Simulation summary

According to optB88-vdW, InNbCu$_4$ (F$\bar{4}$3m, #216) (remark: doubtful: a missing or small moment may come from starting with too little spin, or none) has a magnetic moment per atom of 0.00 μB/atom.